Computed values

With r²SCAN, we obtain for NbCrNi intermetallic (#38) an energy of formation of 0.0 eV/atom.

Calculations on Y3ScO4Br4 (Amm2) with r2SCAN+rVV10 shifted to the HSE06 gap yield an onset of direct absorption at 1 per μm of 5.51 eV, a calculated onset above band gap of 0.27 eV, an onset of direct absorption at 10 per μm of 5.89 eV, a direct absorption at 589 nm of 0.00 per μm and an efficiency of an ideal solar cell 0.5 μm thick by direct absorption of 0.0 %.